Calculated properties

| compound | case | theory | remark | result |
|---|---|---|---|---|
| a-InGaZnO4 model prepared by cooling at 270 K/ps | In atom (neighbours O at 2.11, 2.13, 2.16, 2.17, 2.30 and 2.35 Å; nearest metal Zn at 3.06 Å; 4.73 Å from the defect) at an O vacancy holding one H (charge 0; as H on metal; the missing O was bonded to 2 In and 1 Ga; nearest metals Ga at 1.7 Å, In at 2.3 Å, In at 3.3 Å, Ga at 3.5 Å and Zn at 3.7 Å) | LAK on r2SCAN geometries | a learned potential made the glass; this form is never the stable one in HSE06 | site-projected s spin magnetisation (PAW sphere) 0.002 electrons; p-projected spin density integrated over the atomic PAW sphere 0.002 electrons; d component of the site-projected spin magnetisation (PAW sphere) 0.001 electrons |
| a-SiO2 with a surface OH coverage of 4.1 per nm² | reaction [C4H9O3P]H* + RuO4 → [C4H9O3P]ORuO2(OH)* at a full inhibitor layer of butylphosphonic acid (bound by BuPO3H2 + OH* → PC4H10O3* + H2O; 3.4 per nm²), less one molecule per cell,, 1.45 nm² surface unit cell, gas-phase pressure of 10 Pa | transition-state theory on r2SCAN+rVV10 | not checked against measurements; one patch of a glass that a learned potential made; the slab has a lower form; with estimated vibrations | log10 of the net rate per site in s⁻¹ at 150 °C, ignoring competing reactions -5.3; log10 of the net rate per site in s⁻¹ at 250 °C, ignoring competing reactions -4.2; log10 of the net rate per site in s⁻¹ at 350 °C, ignoring competing reactions -3.4 |